Computed values

Q: What does PBEsol give for the band of the bend of OH bonded to Si (mixed with the Si-O stretch of OH bonded to Si; motion of the slab's own bonds; 5 modes per cell) at the reacting site after the step O-MoOCl3* + NH3 → O-MoOCl2(NH2)* + HCl (earlier: MoOCl4 binds at O-H and loses Cl as HCl) on alpha-cristobalite SiO2 (101) surface carrying 4.9 × 10¹⁴ single silanols/cm² (1.6 nm² cell) (remark: such values missed their lab check in r2SCAN+rVV10; the product may have lower forms)?
A: The harmonic wavenumber (intensity-weighted mean) is 981 cm-1.